{"compound": "methylated a-SiO2 (SiOCH model, 2.8 Si-CH3/nm², 1.4 OH/nm²) after the reaction O-H* + WCl5 → O-WCl4* + HCl", "system": "H2 adsorbed, slab cell with a surface area of 1.45 nm²", "method": "transition-state theory on rev-vdW-DF2//r2SCAN+rVV10", "remark": "not checked against measurements; one patch of a glass that a learned potential made; the reference surface relaxed to a lower form; the slab may have a lower form", "log10 of the rate coefficient for molecular desorption in s⁻¹ at 150 °C": 12.2, "log10 of the rate coefficient for molecular desorption in s⁻¹ at 250 °C": 12.1, "log10 of the rate coefficient for molecular desorption in s⁻¹ at 350 °C": 12.0, "log10 of the rate coefficient for molecular desorption in s⁻¹ at 450 °C": 11.9}
{"compound": "Rh (111), bare", "system": "tetrakis(dimethylamido)hafnium adsorbed on a full inhibitor layer of butanethiol (bound by BuSH → C4H9S* + ½ H2; 7.0 per nm²), slab cell with a surface area of 0.99 nm²", "method": "transition-state theory on optB88-vdW//r2SCAN+rVV10", "remark": "not checked against measurements; its electronic state is in doubt; r2SCAN+rVV10's magnetism here may be an artefact; with estimated vibrations", "log10 of the rate coefficient for molecular desorption in s⁻¹ at 150 °C": 11.6}
{"compound": "hydroxylated monoclinic HfO2(-111), with 2.3 terminal OH and 2.3 bridging OH per nm²", "system": "tricarbonyl(trimethylenemethane)ruthenium adsorbed on a full inhibitor layer of (dimethylamino)trimethylsilane (bound by SiMe3(NMe2) + H* → SiC3H9* + C2H7N; 3.1 per nm²), less one molecule per cell,, 1.31 nm² cell", "method": "transition-state theory on optB88-vdW//r2SCAN+rVV10", "remark": "not checked against measurements; the reference layer relaxed to a lower form; with estimated vibrations", "log10 of the rate coefficient for molecular desorption in s⁻¹ at 150 °C": 11.7}
{"compound": "clean TiN(100)", "system": "tricarbonyl(cycloheptatriene)molybdenum adsorbed on a full inhibitor layer of pyridine (bound by pyridine → C5H4N* + ½ H2; 4.5 per nm²), less one molecule per cell,, slab cell with a surface area of 1.78 nm²", "method": "transition-state theory on r2SCAN+rVV10", "remark": "not checked against measurements; its electronic state is in doubt; with estimated vibrations", "log10 of the rate coefficient for molecular desorption in s⁻¹ at 150 °C": 11.9}
{"compound": "bare Cu(111)", "system": "bis(ethylcyclopentadienyl)ruthenium adsorbed on a full inhibitor layer of p-toluidine (bound by toluidine → C7H8N* + ½ H2; 4.0 per nm²), 1.48 nm² cell", "method": "transition-state theory on rev-vdW-DF2//r2SCAN+rVV10", "remark": "not checked against measurements; with estimated vibrations", "log10 of the rate coefficient for molecular desorption in s⁻¹ at 150 °C": 12.9}
{"compound": "bare Mo(110)", "system": "H2 adsorbed on a full inhibitor layer of C6H6 (bound by C6H6 → C6H5* + ½ H2; 2.6 per nm²), 1.54 nm² cell", "method": "transition-state theory on optB88-vdW//r2SCAN+rVV10", "remark": "r2SCAN+rVV10 missed its lab check on layers' densities and losses", "log10 of the rate coefficient for molecular desorption in s⁻¹ at 350 °C": 13.1, "log10 of the rate coefficient for molecular desorption in s⁻¹ at 450 °C": 13.1}
{"compound": "Ru (0001), bare", "system": "HfCl4 adsorbed on a full inhibitor layer of 1,3-diisopropylimidazol-2-ylidene (bound by IiPr → C9H15N2* + ½ H2; 1.9 per nm²), slab cell with a surface area of 1.57 nm²", "method": "transition-state theory on rev-vdW-DF2//r2SCAN+rVV10", "remark": "not checked against measurements; with estimated vibrations", "log10 of the rate coefficient for molecular desorption in s⁻¹ at 150 °C": 12.8}
{"compound": "Si(100)-(2×1), with one H on each dimer atom, carrying the product of Mo(MeCp)(CO)2(NO) → Mo(MeCp)(CO)(NO)* + CO", "system": "H2 adsorbed, slab cell with a surface area of 1.18 nm²", "method": "transition-state theory on rev-vdW-DF2//r2SCAN+rVV10", "remark": "not checked against measurements", "log10 of the rate coefficient for molecular desorption in s⁻¹ at 150 °C": 12.1, "log10 of the rate coefficient for molecular desorption in s⁻¹ at 250 °C": 12.1, "log10 of the rate coefficient for molecular desorption in s⁻¹ at 350 °C": 12.0, "log10 of the rate coefficient for molecular desorption in s⁻¹ at 450 °C": 12.0}
{"compound": "4H-SiC(0001):H (one Si–H bond per topmost Si)", "system": "(cyclopentadienyl)tris(dimethylamido)hafnium adsorbed, slab cell with a surface area of 0.98 nm²", "method": "transition-state theory on ωB97M-V//r2SCAN+rVV10", "remark": "not checked against measurements; on the hexagonally stacked one of this polytype's two terraces", "log10 of the rate coefficient for molecular desorption in s⁻¹ at 150 °C": 10.7, "log10 of the rate coefficient for molecular desorption in s⁻¹ at 250 °C": 12.2}
{"compound": "W(110) with a (2×1) array of threefold-coordinated O adatoms at a coverage of 0.5 ML", "system": "HfCl4 adsorbed on a full inhibitor layer of butanethiol (bound by BuSH → C4H9S* + ½ H2; 5.3 per nm²), slab cell with a surface area of 1.70 nm²", "method": "transition-state theory on optB88-vdW//r2SCAN+rVV10", "remark": "not checked against measurements; with estimated vibrations", "log10 of the rate coefficient for molecular desorption in s⁻¹ at 150 °C": 11.8, "log10 of the rate coefficient for molecular desorption in s⁻¹ at 250 °C": 12.7}
{"compound": "amorphous Si3N4 surface with 4.3 NH2 nm⁻² and 4.3 NH nm⁻²", "system": "MoCl5 adsorbed on a full inhibitor layer of butyltrihydroxysilane (bound by Si(nBu)(OH)3 + NH2* → SiC4H11O3* + NH3; 3.4 per nm²), slab cell with a surface area of 1.16 nm²", "method": "transition-state theory on optB88-vdW//r2SCAN+rVV10", "remark": "not checked against measurements; its electronic state is in doubt; one patch of a glass that a learned potential made; the slab has a lower form; with estimated vibrations", "log10 of the rate coefficient for molecular desorption in s⁻¹ at 250 °C": 10.0, "log10 of the rate coefficient for molecular desorption in s⁻¹ at 400 °C": 11.5, "log10 of the rate coefficient for molecular desorption in s⁻¹ at 550 °C": 12.4}
{"compound": "native oxide of tungsten, modeled as amorphous WO3 with 4.1 OH per nm²", "system": "tricarbonyl(trimethylenemethane)ruthenium adsorbed on a full inhibitor layer of 3-hexyne (bound by hexyne + H* → C6H11*; 2.7 per nm²), slab cell with a surface area of 1.46 nm²", "method": "transition-state theory on rev-vdW-DF2//r2SCAN+rVV10", "remark": "not checked against measurements; one patch of a glass that a learned potential made; with estimated vibrations", "log10 of the rate coefficient for molecular desorption in s⁻¹ at 150 °C": 12.0}